LDA on r2SCAN+rVV10 geometries gives a slab model of the antipolar orthorhombic Pbca Hf0.5Zr0.5O2 (010) surface (free-standing, 6 cation layers) (hkl relative to a 10.0 Å × 5.2 Å × 5.1 Å cell, alternating Hf and Zr cation planes, each surface covered with 2 HF per 51 Å² cell) (remark: not checked against measurements; the bare film is only metastable) a ΔE_ads per HF vs. the bare slab (exothermic if negative) of -2.858 eV.